- Ge2 Mo1 V2 in #127: DFT (PBEsol) mean atomic volume 14.1 Å^3/atom
- Mg1 Mo1 N2 in #194, Na-on-Mg substitution (Na_{Mg}), 1-in-8 replacement: DFT-LDA (remark: doubtful: it includes the strain energy of another functional's geometry) substitution energy E_sub 2.07 eV
- calcium orthostannate (Ca₂SnO₄) in #55, Zn-on-Ca substitution (Zn_{Ca}), 1-in-8 replacement: DFT (PBEsol) a 5.714 Å, b lattice parameter 9.682 Å, unit-cell parameter c 3.229 Å, average distance from the dopant site to its 7 nearest neighbors 2.349 Å, volume change per atom -1.177 %
- Al5P2Sb3 in R3m, neutral Sb vacancy (site 1 of 3), 70-atom cell: DD-PBE0 (remark: doubtful) total magnetization of the cell 1 Bohr magnetons
- C6 Hf1 Ta5 in #164, Zr-on-Hf substitution (Zr_{Hf}), 1-in-4 replacement: DFT (PBEsol) substitution energy E_sub 0.14 eV
- Co1 Cu2 Ni3 in #99, (110) facet, film thickness 5.2 Å: DFT (PBEsol) (remark: doubtful) density of states N(E) averaged over approximately EF ± 0.2 eV 1.401 states/eV per atom, spin polarization around the Fermi energy -73.60 %
- cesium hexafluoroaurate (CsAuF₆) in #166, (112̄0) facet, film thickness 4.0 Å: DFT (PBEsol) ionization energy 8.52 eV
- Al1 Lu2 O6 Sc1 in #146, neutral missing Lu atom (v_{Lu}) (site 1 of 2), supercell size: 40 atoms: HSE06 hybrid DFT calculated largest energy gap near the Fermi level 4.985 eV, calculated E_gap (HOMO-LUMO) 0.391 eV, total magnetization of the cell 3 Bohr magnetons, maximum local spin moment 0.463 Bohr magnetons
- KMnSbI6 in P312, (11-20) surface, 15.1 Å film: DFT (PBEsol) EA 3.98 eV
- Al3 Ge2 Sc3 Zn1 in #157, neutral Sc self-interstitial (Scᵢ), 27 atoms per supercell, pure elements as reference: DFT (PBEsol) defect formation enthalpy ΔHf 3.48 eV
- Ta3NbPd8 in Immm: DFT (PBEsol) (remark: doubtful: it relaxed to a cell whose proportions differ from the given one's by over 8%) density of states N(E) averaged over approximately EF ± 0.4 eV 0.566 states/eV per atom, Hill-averaged shear modulus GH 49.18 GPa, Young's modulus (Voigt–Reuss–Hill average) 137.7 GPa, highest Gamma-point phonon wavenumber of the calculated cell 217.9 cm-1, E_mix (ref. TaPd₂ and NbPd₂, both I4/mmm) 0.041 meV atom⁻¹, VRH Poisson's ratio 0.400
- Ag1 Al1 O4 Zn2 in #42: HSE06 hybrid DFT a 6.817 Å, b lattice parameter 6.818 Å, unit-cell parameter c 8.457 Å, density ρ 5.570 g/cc, average nearest-neighbor distance 1.896 Å, average distance between Al and its 4 nearest neighbours 1.768 Å